DFT results

| Crystal | Space group | Case | Method | Remark | Result |
|---|---|---|---|---|---|
| V3Mo3Si2 | R32 | (10-10) surface, 7.8 Å film | PET-MAD-S 1.6 (machine-learned potential) | - | surface energy γ 2.90 J/m2 |
| Cd3HgSe2Te2 | Pm | neutral Te vacancy (next to 3 Cd and 1 Hg), 32-atom cell | r²SCAN | - | avg. 1NN radial relaxation around the defect (+ outward, − inward) -0.413 angstrom; maximum displacement of a host atom from its unrelaxed position 2.535 angstrom |
| MnNiN<sub>2</sub> | I-42d | Zn substituting for Ni (Zn<sub>Ni</sub>), 1 in 8 | HSE12 | - | average DOS within approximately ±0.4 eV of the Fermi level 0.389 states/eV per atom |
| Ca<sub>5</sub>Pd<sub>4</sub>Au | P4/mmm | - | r²SCAN | - | lattice parameter along the a axis 3.540 angstrom; unit-cell parameter c 17.48 angstrom |
| Cd<sub>4</sub>ZnSeTe<sub>4</sub> | I-4m2 | Al substituting for Cd (Al<sub>Cd</sub>) (next to 4 Te), 1 in 20 | HSE06 | doubtful: it includes the strain energy of another functional's geometry | substitution energy 1.13 eV |
| BaPbI | R-3m | - | HSE03 | - | calculated band-gap energy 0.00 eV |
| La2LuScO6 | P3m1 | (11-20) surface, 7.4 Å film | sX-LDA | - | calculated min. direct gap 3.995 eV |
| quadruple perovskite CeCu3Mn4O12 | - | Cu-site Fe, substitution level 1/6 | GGA-PBEsol | - | average DOS within approximately ±0.4 eV of the Fermi level 0.688 states/eV per atom; spin polarization near E<sub>F</sub> -13.96 %; total magnetic moment per cell 22.77 μB; maximum site-projected spin moment 2.336 μB |
| ScPd<sub>4</sub>ZnGa<sub>2</sub> | Immm | - | LDA | - | average DOS within approximately ±0.4 eV of the Fermi level 0.391 states/eV per atom |
| B3 titanium monocarbide | - | neutral Cu in an interstitial position (Cu<sub>i</sub>), 54-atom cell, Ti-rich | SevenNet-0 (machine-learned potential) | - | ΔE<sub>f</sub> -0.43 eV |
| RbCrI<sub>3</sub> | P-1 | - | HSE06 | doubtful: the result may have an error that comes from the set-up or the analysis | calculated largest E<sub>g</sub> near the Fermi energy 1.089 eV |
| Ti<sub>4</sub>TaNbP<sub>2</sub> | Amm2 | - | MACE-MPA-0 (machine-learned potential) | - | formation energy -0.80 eV per atom |
| Be<sub>3</sub>CdZn<sub>3</sub>S<sub>7</sub> | R3m | neutral Zn-on-Be antisite defect (Zn<sub>Be</sub>) (site 1 of 3), 42-atom cell, from the pure elements | r²SCAN | - | ΔE<sub>f</sub> 0.19 eV |
| Hf<sub>2</sub>Zr<sub>4</sub>TiN<sub>7</sub> | Cm | - | r2SCAN+SOC | - | average DOS within approximately ±0.4 eV of the Fermi level 0.334 states/eV per atom |
| ordered HfS<sub>0.5</sub>Te<sub>1.5</sub> | C2/m | 2D sheet, 1 layer | HSE12 | - | ionization potential (IP) 5.08 eV |
| Fe2Pt | I41/amd | (001) surface, 16.9 Å film | GGA-PBEsol | - | magnetization M 1.96 μB per atom |
| Hf<sub>2</sub>Co<sub>2</sub>In | - | (100)-oriented slab, about 7 Å thick (on the ordered crystal's own axes), with Ni for the outermost Co | r²SCAN | - | average DOS within approximately ±0.2 eV of the Fermi level 0.796 states/eV per atom |
| CuO8W2Y | P-1 | - | HSE06 | - | calculated band-gap energy 2.12 eV |
| YCu<sub>2</sub>Ga<sub>2</sub> (100) | P4/nmm | 4.0 Å film | LDA | - | surface energy γ 1.54 J/m2 |
| HfNb<sub>2</sub>TiO<sub>8</sub> | Pm | N substituting for O (N<sub>O</sub>) (site 1 of 8), 1 in 16 | r²SCAN | - | substitution energy 2.12 eV |
| PtNi<sub>2</sub>CuAl<sub>4</sub> (110) | P4mm | 6.2 Å film | SG4 | doubtful: it includes the strain energy of another functional's geometry | surface energy γ 1.59 J/m2 |
| HfZr3S6 | C2/m | (010) surface, 10.7 Å film | GGA-PBEsol | - | surface energy γ 0.77 J/m2 |
| 1T-PtSe2 | P-3m1 | Ru substituting for Pt, 1 in 9 | r2SCAN+rVV10 | - | average DOS within approximately ±0.4 eV of the Fermi level 0.280 states/eV per atom |
| Ti<sub>2</sub>Si (10-10) | P6<sub>3</sub>/mmc | 15.2 Å film | HSE06 | doubtful: it includes the strain energy of another functional's geometry | surface energy γ 2.58 J/m2 |